Simulation summary

ordered Rb0.5Na0.5PbSb0.25As0.75 (#8), +2% biaxial strain in the (001) plane, other dimensions held | TPSS | computed smallest direct gap: 0.601 eV
SmNiRuGe2 (#119) | r²SCAN | formation energy: -0.63 eV/atom
In3As2Sb (#71) | HISS | density of states within about 0.2 eV of the Fermi level: 0.418 states/eV per atom
NpF3 (P63/m) | r²SCAN | computed band gap: 1.44 eV
Pt3RhCo6 (P3m1) | mTASK | density of states within about 0.2 eV of the Fermi level: 0.712 states/eV per atom | spin polarisation near the Fermi level: -55.61 % | largest spin moment on one atom: 2.169 μB
Pd3InSn2 (#194) | BLYP (remark: doubtful: it includes the strain energy of another functional's geometry) | energy relative to the P6/mmm order with 60% unlike pairs: 40.20 meV/atom
W7Co6 (R-3m), +2.4% biaxial strain in the (10-10) plane, other dimensions held | HSEsol | density of states within about 0.4 eV of the Fermi level: 0.531 states/eV per atom
RuMo4Ni (P3m1) | GGA-PBEsol | volume: 14.4 Å³/atom
CdSc2CSn (#123) | GGA-PBEsol | density: 6.072 g/cm³ | mean distance to the nearest neighbour: 2.430 Å | lattice constant a: 4.522 Å | lattice constant c: 4.454 Å
Ba2C3 (Pnnm) | HSE | density: 4.445 g/cm³ | mean distance to the nearest neighbour: 1.941 Å | lattice constant a: 6.776 Å | lattice constant b: 7.516 Å | lattice constant c: 4.558 Å | mean distance from the Ba site to its 5 nearest neighbours: 2.907 Å
KMnCl3 (Pm-3m), -2% biaxial strain in the (111) plane | r2SCAN+rVV10 | net magnetic moment: 0.00 μB/atom
InGa2TeSe2 (#156), at 1.5 GPa | HSE06+D3 | computed band gap: 0.91 eV